Computed values

Compound & Symmetry & Method & Reflectance trough wavelength [nm] & R_min at the reflectivity dip [%] \\
\hline
Mn3Ni2 & P4/mmm, no. 123 & r2SCAN & 420 & 39 \\
Y3Cu2Au & P-3m1 & r2SCAN & 430 & 28 \\
LiScPdIn & F-43m, no. 216 & r2SCAN & 520 & 41 \\
Sc3ZrRh4 & R-3m, no. 166 & r2SCAN & 420 & 31 \\
Pt2AuGa4 & C2/m, no. 12 & r2SCAN & 440 & 46 \\
Y5Pd2Te2 & Cmce, no. 64 & r2SCAN+rVV10 & 520 & 26 \\
vanadium(IV) oxide(B) & - & r2SCAN+U & 570 & 17 \\
Ti5Mn4 & P-3m1 & r2SCAN & 580 & 45 \\
MgRuRh6 & P4/mmm & r2SCAN & 420 & 73 \\
CaMgZn4 & F-43m, no. 216 & r2SCAN & 620 & 67 \\
YNb2Ru2 & I4/mmm & r2SCAN & 510 & 46 \\
V2Co9Al & P4/mmm & r2SCAN & 460 & 60 \\